formula & space group & system & functional & remark & density of states within about 0.2 eV of the Fermi energy [states/eV per atom] \\
\hline
gray antimony (Sb) & - & (11$\bar{2}$0) face, film thickness 8.8 Å & DFT (PBE) & doubtful & 0.211 \\
CoNi$_{2}$Si$_{6}$(100) & Immm, no. 71 & film thickness 3.8 Å & DFT (r2SCAN) & doubtful & 0.295 \\
Au & - & (110) film, about 9 Å thick & DFT (LDA) & - & 0.324 \\
Au$_{3}$CuIn$_{2}$ & - & (110) thin film, around 8 angstroms thick, outermost indium swapped out for aluminum & DFT (PBEsol) & doubtful & 0.336 \\